DFT results

| compound | symmetry | case | method | remark | theoretical direct band gap [eV] |
|---|---|---|---|---|---|
| Mo$_{2}$S$_{3}$Se | P3m1 | - | GW (G0W0@PBE) | doubtful | 1.828 |
| Ge$_{2}$STe | R3m | +1.5% equibiaxial strain in (10-10) | HSE06@PBE | - | 0.609 |